IrCo3La8 (Cm); r2SCAN meta-GGA; nearest neighbours (La–Co): 2.38 Å; nearest neighbours (La–Ir): 2.76 Å
Pt3PdNi7 (P1); r2SCAN meta-GGA; nearest neighbours (Ni–Pt): 2.53 Å; nearest neighbours (Ni–Ni): 2.54 Å; nearest neighbours (Ni–Pd): 2.56 Å
CrTmB4 (Pbam); r2SCAN meta-GGA; nearest neighbours (B–B): 1.72 Å; nearest neighbours (Cr–B): 2.26 Å; nearest neighbours (Tm–B): 2.59 Å
C12H18N2O2 (C2/c); r2SCAN+rVV10; nearest neighbours (H–O): 1.02 Å; nearest neighbours (C–H): 1.08 Å; nearest neighbours (C–O): 1.35 Å; nearest neighbours (C–N): 1.47 Å
GaMg2SbO6 (R3); r2SCAN meta-GGA; nearest neighbours (Ga–O): 1.94 Å; nearest neighbours (Sb–O): 1.96 Å; nearest neighbours (Mg–O): 2.02 Å
PtFe3 (Cmcm); r2SCAN meta-GGA; nearest neighbours (Fe–Fe): 2.51 Å; nearest neighbours (Fe–Pt): 2.51 Å
Pd8AuSi2 (Immm); r2SCAN meta-GGA; nearest neighbours (Pd–Si): 2.47 Å; nearest neighbours (Pd–Pd): 2.66 Å; nearest neighbours (Pd–Au): 2.70 Å
RbMgAsO4·6H2O (Pmn21); r2SCAN+rVV10; nearest neighbours (H–O): 0.97 Å; nearest neighbours (As–O): 1.68 Å; nearest neighbours (Mg–O): 2.05 Å; nearest neighbours (Rb–O): 2.90 Å
Pt2BaSi2 (C2/c); r2SCAN meta-GGA; nearest neighbours (Pt–Si): 2.35 Å; nearest neighbours (Ba–Si): 3.34 Å
C15H14ClN (Cc); r2SCAN+rVV10; nearest neighbours (C–H): 1.08 Å; nearest neighbours (C–N): 1.28 Å; nearest neighbours (C–C): 1.38 Å; nearest neighbours (C–Cl): 1.74 Å
Pt2La6Se3S (C2/m); r2SCAN+rVV10; nearest neighbours (La–Pt): 2.91 Å; nearest neighbours (La–S): 2.96 Å; nearest neighbours (La–Se): 3.04 Å
V2LuK3O8 (P21/m); r2SCAN meta-GGA; nearest neighbours (V–O): 1.67 Å; nearest neighbours (Lu–O): 2.17 Å; nearest neighbours (K–O): 2.61 Å
Mg14CdZnO16 (P4/mmm); r2SCAN meta-GGA; nearest neighbours (Mg–O): 2.00 Å; nearest neighbours (Cd–O): 2.13 Å; nearest neighbours (Zn–O): 2.13 Å
VTl4Br7 (C2/m); r2SCAN+U+rVV10; nearest neighbours (V–Br): 2.53 Å; nearest neighbours (Tl–Br): 2.98 Å
SnGa6AgCa2 (P-4m2); r2SCAN meta-GGA; nearest neighbours (Ga–Ga): 2.44 Å; nearest neighbours (Ag–Ga): 2.72 Å; nearest neighbours (Ga–Sn): 2.72 Å; nearest neighbours (Ca–Ga): 3.30 Å
InEr3K4O8 (R-3m); r2SCAN meta-GGA; nearest neighbours (Er–O): 2.26 Å; nearest neighbours (In–O): 2.26 Å; nearest neighbours (K–O): 2.75 Å